When RbNiAsBr₆ in P312 is calculated with r²SCAN+U+rVV10, the distance between the nearest nickel and bromine atoms is 2.56 Å, the distance between the nearest arsenic and bromine atoms is 2.65 Å and the distance between the nearest rubidium and bromine atoms is 3.37 Å.
When ordered CoIn₀.₅Ga₀.₅ in P4/mmm is calculated with DFT (r2SCAN), the distance between the nearest cobalt and gallium atoms is 2.50 Å and the distance between the nearest cobalt and indium atoms is 2.70 Å.
We ran DFT (r2SCAN) on TaNbAuC in R3m and found that its distance between the nearest tantalum and carbon atoms is 2.16 Å, its distance between the nearest niobium and carbon atoms is 2.19 Å and its distance between the nearest tantalum and gold atoms is 2.87 Å.
When BaPd₄As₆ in C2/c is calculated with DFT (r2SCAN), the NN As–As separation is 2.43 Å, the distance between the nearest palladium and arsenic atoms is 2.45 Å and the distance between the nearest barium and palladium atoms is 2.97 Å.
When Li₂CaPuO₆ in R-3 is calculated with DFT (r2SCAN), the distance between the nearest plutonium and oxygen atoms is 1.96 Å, the distance between the nearest lithium and oxygen atoms is 2.00 Å and the distance between the nearest calcium and oxygen atoms is 2.35 Å.
We ran r²SCAN+U on Na₃FeIn₂O₆ in C2/m and found that its distance between the nearest iron and oxygen atoms is 2.08 Å, its distance between the nearest indium and oxygen atoms is 2.19 Å and its distance between the nearest sodium and oxygen atoms is 2.37 Å.
We ran r²SCAN+rVV10 on ordered Rb₂Sn₀.₅Si₀.₅Te₃ in P1 and found that its distance between the nearest silicon and tellurium atoms is 2.47 Å, its distance between the nearest tin and tellurium atoms is 2.69 Å and its distance between the nearest rubidium and tellurium atoms is 3.61 Å.
We ran DFT (r2SCAN) on K₂PbO₃ in Cmc2₁ and found that its distance between the nearest lead and oxygen atoms is 2.03 Å and its distance between the nearest potassium and oxygen atoms is 2.66 Å.